Computed values

## BaLa4Al5 (P4/mmm, #123)
r2SCAN results
maximum ρλ over the transport axes: 89.3 ×10⁻¹⁶ Ω m²

## TlAg2RhF6 (R-3)
r2SCAN results
effective mass of electrons: 0.85 mₑ

## Na3FeSiO4(CO3) (P2_1/m, #11)
r2SCAN+U results
DOS effective mass md* of the conduction band: 16 mₑ
NC (300 K): 1.6e+21 cm^-3
energy separation to the next conduction band of the same spin: 0.01 eV
mh*: 5.2 mₑ
hole density-of-states effective mass: 9.4 mₑ
300 K effective density of valence-band states NV: 7.3e+20 cm^-3

## Mg2CoSi2 (C2/m, #12)
r2SCAN results
nearest-neighbour Co–Si distance: 2.24 angstrom
nearest-neighbour Mg–Si distance: 2.72 angstrom

## Tl3WF6 (C2/m, #12)
r2SCAN+U shifted to the HSE06 gap results
calculated onset–gap separation (E_onset − E_gap): 0.71 eV
lowest photon energy with direct absorption coefficient α_dir ≥ 10 μm⁻¹: 4.43 eV
α at 589 nm (direct transitions only): 0.98 per μm
photovoltaic efficiency limit of a 0.5 μm film from direct optical transitions: 15.1 %

## Ni5P2 (Ibam)
r2SCAN results
electron occupation of the 3d subshell per nickel atom: 8.9
normalized first moment of the occupied Ni 3d projected density of states about EF: -2.34 eV
electron occupation of the 3p subshell per phosphorus atom: 3.8
normalized first moment of the occupied P 3p projected density of states about EF: -6.06 eV

## FeSn2(BO3)2 (C2/m, #12)
r2SCAN+U+rVV10 results
average iron spin moment with its induced spin polarisation included: 4 μB

## Rh2CuIn (Fm-3m, #225)
r2SCAN results
N(EF): 0.75 per eV per atom

## Ag5BiSe4 (Immm, #71)
r2SCAN results
electron occupation of the 4d subshell per silver atom: 9.9
band center ε_4d − E_VBM of occupied Ag states: -3.96 eV
electron occupation of the 6s subshell per bismuth atom: 2.0
band center ε_6s − E_VBM of occupied Bi states: -11.06 eV
electron occupation of the 6p subshell per bismuth atom: 2.3
electron occupation of the 4p subshell per selenium atom: 4.8

## Ag2ZnI4 (I-42m, #121)
r2SCAN+rVV10 results
effective mass of electrons: 0.27 mₑ

## BaPtTe (P-6m2, #187)
HSE06 results
calculated band gap with SOC: 0.00 eV

## AuSbO4 (Cmmm, #65)
r2SCAN+rVV10 results
cell volume per atom: 13.8 Å3/atom